First-principles data

crystal; symmetry; system; theory; result
Ga2SSeTe; Pm, #6; -; HSE06+D3(BJ); calculated smallest direct gap 1.123 eV
Al2AuAgS4; P2221, #17; -; hybrid DFT (HSE06); calculated smallest direct gap 2.404 eV
PbCd2STe2; Imm2; -; DFT (r2SCAN); calculated smallest direct gap 1.591 eV
Zn2BePbSe4; P3m1, #156; -; hybrid DFT (HSE06); "calculated smallest direct gap 1.894 eV; hole mass (harmonic mean over directions) 0.448 m_e"
InSbTe3; Cmc21, #36; -; PBEsol0; calculated smallest direct gap 1.685 eV
CsAgS3; C2/c; -; evGW0@r²SCAN; calculated smallest direct gap 3.472 eV
ScZn2AgSe4; Pm, #6; -; hybrid DFT (HSE06); calculated smallest direct gap 1.905 eV
Hg2Cd4SeSTe4; C222, #21; +1% biaxial strain in the (001) plane, other dimensions held; hybrid DFT (HSE06); "calculated smallest direct gap 0.696 eV; energy relative to the unstrained cell 1.554 meV/atom; mean in-plane stress, positive in tension 0.909 GPa"